Calculated properties

Calculations on Si: the Si(001) surface with 1 Cl and 2 F added, and 1 Si removed, structure 5e0a46 with PBEsol yield an energy from the start of 0.02 eV. With DFT (r2SCAN), we obtain for MoS2: monolayer MoS2 with 1 H added and 3 Mo removed, structure fb6acd an energy from the start of -2.88 eV. Calculations on SiC: 4H-SiC with 2 N and 1 O added, and 1 C and 1 Si removed, in charge state −1, structure 5f28e2 with DFT (r2SCAN) yield an energy from the start of -1.39 eV. Calculations on HfO2: monoclinic HfO2 with 2 O added, in charge state −2, structure 775022 with PBEsol yield an energy from the start of -0.09 eV. With DFT (r2SCAN), we obtain for ZrO2: monoclinic ZrO2 with 2 H added, structure af5433 an energy from the start of -2.26 eV. With PBEsol, we obtain for Al2O3: the α-Al2O3(0001) surface with 2 Cl and 2 H added, structure 7719f1 an energy from the start of -1.69 eV. Calculations on GaN: GaN with 2 C added and 1 N removed, structure 397de9 with PBEsol yield an energy from the start of -0.56 eV. Calculations on InP: InP with 1 P, 1 Si, 1 Zn and 1 H added, and 2 In removed, structure efe27c with PBEsol yield an energy from the start of -2.26 eV. With PBEsol, we obtain for SiO2: α-quartz with 1 Al, 1 C and 3 H added, and 2 Si removed, in charge state −1, structure c3168b an energy from the start of -0.39 eV. Calculations on TiN: the TiN(001) surface with 1 Hf, 1 N and 2 H added, structure 2adc39 with DFT (r2SCAN) yield an energy from the start of -5.81 eV. Calculations on the (0001)-oriented ruthenium surface with 1 B and 2 C as extra atoms (structure no. 954736) with DFT (r2SCAN) yield an energy from the start of -1.46 eV. Calculations on BN: monolayer hexagonal BN with 2 O added, and 1 B and 2 N removed, structure 858040 with PBEsol yield an energy from the start of -0.69 eV.